Calculations on V_{Ni}⁰ (6-fold site) in GaNi5Se8 (No. 119) (cell size N_atoms = 28) with hybrid DFT (HSE06) yield a density of states within about 0.4 eV of the Fermi energy of 0.458 states/eV per atom.
With DFT (r2SCAN), we obtain for Si_{i}⁰ in ordered Zr0.5Ti0.5CuSi2 (No. 99) (cell size N_atoms = 32) a density of states within about 0.4 eV of the Fermi energy of 0.221 states/eV per atom.
With DFT-PBEsol, we obtain for a (010) slab of monoclinic indium orthoniobate (film thickness 11.6 Å) a calculated direct band gap of 3.242 eV.
Calculations on PdAl2 (Fm-3m) with DFT (r2SCAN) (remark: doubtful) yield a density of states within about 0.4 eV of the Fermi energy of 0.330 states/eV per atom.
With r²SCAN+D3(BJ), we obtain for Ag_{In} (3-fold site) in In3Se4 (No. 166) (substituted fraction x = 1/12) a unit-cell edge length a of 3.998 angstrom, a unit-cell edge length c of 37.98 angstrom, a doped-site bond distance d_avg, averaged over the 3 nearest neighbours of 2.675 angstrom and a volume change per atom of -0.670 %.
Calculations on a (010) slab of In4LaPd2Y (No. 38) (film thickness 6.8 Å) with hybrid DFT (HSE06) yield a workfunction of 3.81 eV.
Calculations on Ta_{Hf} in Hf2N6TiZr3 (No. 12) (substituted fraction x = 1/6) with DFT (r2SCAN) yield a unit-cell edge length a of 5.509 angstrom, a unit-cell parameter b of 9.549 angstrom, a unit-cell edge length c of 5.538 angstrom, a doped-site bond distance d_avg, averaged over the 6 nearest neighbours of 2.217 angstrom and a volume change per atom of -0.625 %.
Calculations on IrTa (No. 51) with hybrid DFT (HSE06) yield a density of states within about 0.4 eV of the Fermi energy of 0.609 states/eV per atom.
With DFT (LDA), we obtain for a (11-20) slab of LaSeTeTl (No. 160) (film thickness 8.9 Å) (remark: doubtful: it includes the strain energy of another functional's geometry) a surface formation energy of 0.58 J m-2.
Calculations on a (100) slab of FH2K2Rb (No. 139) (film thickness 7.9 Å) with DFT (LDA) yield a calculated direct band gap of 2.604 eV.
With hybrid DFT (HSE06), we obtain for CoNi (P-3m1) a calculated electronic band gap of 0.00 eV.
With DFT (r2SCAN), we obtain for Ni5Pt2 (No. 12) a net magnetic moment μ of 0.66 Bohr magnetons per atom.
Calculations on V_{Nb}⁰ (site 2 of 2) in C4Nb3Ti5 (No. 8) (cell size N_atoms = 24) with HSEsol yield a density of states within about 0.4 eV of the Fermi energy of 0.393 states/eV per atom.
With r²SCAN+D3(BJ), we obtain for Al_{Y}⁰ in AlInN3Y (No. 4) (36-site supercell, all Δμ = 0 relative to the elemental phases) an E_f of 1.42 eV.
With DFT-PBEsol, we obtain for P6Pd5PtSr4 (No. 71) a density of states within about 0.4 eV of the Fermi energy of 0.366 states/eV per atom.
Calculations on Mo3S3SeTe2 (No. 8) with rVV10 yield an average volume per atom of 21.3 Å³/atom.